When electron-induced dipolar dissociation (DD) of an isolated Ni(CO) molecule into [CO]⁺ and Ni⁻ is calculated with PBE0-D3(BJ)//ωB97X-D3(BJ) (remark: not checked against measurements; the double hybrid and the other functionals disagree), the thermochemical threshold energy at 0 K is 14.36 eV.
We ran ωB97M-V//ωB97X-D3(BJ) on the gas-phase dissociative electron attachment e⁻ + HfF4(NHMe2) → HfF4⁻ + HNMe2 (remark: not checked against measurements) and found that its thermochemical threshold energy at 0 K is 0.84 eV.
We ran CCSD(T)//ωB97X-D3(BJ) on the gas-phase dissociative electron attachment e⁻ + InH2(NH3) → InH(NH3) + H⁻ (remark: not checked against measurements) and found that its thermochemical threshold energy at 0 K is 0.89 eV.
When the gas-phase dissociative ionization e⁻ + ZrF4(PMe3) → ZrF3(PMe3)⁺ + F + 2 e⁻ is calculated with r2SCAN-D4//ωB97X-D3(BJ) (remark: not checked against measurements), the thermochemical threshold energy at 0 K is 12.11 eV.
We ran PBE0-D3(BJ)//ωB97X-D3(BJ) on the dissociative (e,2e) reaction of gas-phase PbOF leading to neutral PbO and the F⁺ ion (remark: not checked against measurements) and found that its thermochemical threshold energy at 0 K is 20.33 eV.
When the reaction GeCl(NH<sub>2</sub>)<sub>3</sub>(g) + e⁻ → GeCl(NH<sub>2</sub>)<sub>2</sub>⁺(g) + NH<sub>2</sub>⁻(g) + e⁻ is calculated with CCSD(T)//ωB97X-D3(BJ) (remark: not checked against measurements), the thermochemical threshold energy at 0 K is 9.84 eV.
When the gas-phase DEA reaction TiCl<sub>2</sub>(OH) + e⁻ → TiCl(OH) + Cl⁻ is calculated with CCSD(T)//ωB97X-D3(BJ) (remark: not checked against measurements), the thermochemical threshold energy at 0 K is 1.25 eV.
We ran r2SCAN-D4//ωB97X-D3(BJ) on the gas-phase DEA reaction Hf(O)H + e⁻ → HfH + O⁻ (remark: not checked against measurements) and found that its thermochemical threshold energy at 0 K is 6.60 eV.